Simulation summary

bare (010) surface of β-Ga₂O₃, ligand transfer O* + Htfac → O-H* + tfac* (tfac = trifluoroacetylacetonate), which hands tfac to a top Ga atom (originally bonded to 3 O), 1.37 nm² supercell
functional: r2SCAN+rVV10
remark: not checked against measurements; no saddle was found; the barrier from the intact adsorbed state is unknown; the surface is metastable, as it has a lower form
activation barrier (from the start of the path): 0.00 eV